amorphous In-Zn oxide (In:Zn = 1:1), O atom (bonded to 2 In and 2 Zn; 3.93 Å from the defect) at an O vacancy with one H 2.0 Å away (charge -1; as H on metal; the missing O was bonded to 3 In and 1 Zn; the metals nearest to the vacant site are Zn at 1.5 Å, In at 2.0 Å, In at 2.3 Å, In at 2.8 Å and In at 3.0 Å) by DFT-r2SCAN (remark: not checked against measurements; a learned potential made the glass; it may ionize in a larger cell; metals trap two of the electrons, and in HSE06 such forms are almost never as stable as charge +1; without the cell's charged background, about 0.2 eV higher per unit of positive charge; with the core hole its sign may differ) → initial-state O 1s binding-energy shift (relative to its element's mean in the defect-free film) -0.32 eV, initial-state O 1s binding-energy shift (relative to the same atom without the defect) -0.03 eV
decomposition of surface-bound HCOOH to surface-bound COOH and H on Ru(0001) with 5.9 coadsorbed O atoms per nm², supercell area of 1.02 nm² by rev-vdW-DF2 (remark: the barrier may be too high, as the path starts above the reactants' lowest state) → C-H distance in the transition state (breaking bond) 1.45 Å, magnitude of the transition state's imaginary frequency (rigid slab) 661 cm-1, net Bader charge on the adsorbate in the transition state -0.45 e, zero-point correction to the forward barrier -0.16 eV